{"formula": "AgF6RbSc", "sg": "I-4m2", "xc": "r²SCAN+rVV10", "density [g/cc]": 3.87, "energy relative to competing phases [meV/atom]": 82, "atomisation energy per atom [eV per atom]": 4.51}
{"formula": "CsI3Na2", "sg": "Immm", "xc": "r²SCAN+rVV10", "net magnetic moment μ [μB per atom]": 0.00}
{"formula": "CsLi2Cl3", "sg": "P-4m2", "xc": "DFT (r2SCAN)", "electronic part of the relative permittivity at the r²SCAN level": 2.58}
{"formula": "Tl4Au5Te4", "sg": "C2/m", "xc": "DFT-PBEsol", "net magnetic moment μ [μB per atom]": 0.00}
{"formula": "KNaO", "sg": "C2/m", "xc": "DFT (r2SCAN)", "formation energy from the elements [eV per atom]": -1.21}
{"formula": "AgLiTe", "sg": "F-43m", "xc": "r²SCAN+rVV10", "formation energy from the elements [eV per atom]": -0.60}
{"formula": "Co2Cs2O5", "sg": "R32", "xc": "r²SCAN+U", "density [g/cc]": 3.85}
{"formula": "Ag2Cs4NiO2", "sg": "I4/mmm", "xc": "DFT-PBE", "highest magnetic moment on any atom [μ_B]": 1.18, "volume magnetization μ_0M [T]": 0.00, "min(E_non-FM) − E_FM [meV per magnetic atom]": -2}